{"compound": "Fe2In2SbTe3", "space_group": "Imm2, No. 44", "method": "PET-OMat-S (machine-learned potential)", "ΔEf [eV per atom]": 0.12}
{"compound": "intermetallic FeRhPt", "space_group": "I4mm, No. 107", "method": "GGA-PBEsol", "remark": "not the ground state", "ΔEf [eV per atom]": -0.09}
{"compound": "BaFLiSe", "space_group": "P4/nmm, No. 129", "method": "r²SCAN", "ΔEf [eV per atom]": -2.76}
{"compound": "intermetallic MgTiAg4", "space_group": "Cmmm, No. 65", "method": "SevenNet-0 (machine-learned potential)", "ΔEf [eV per atom]": -0.04}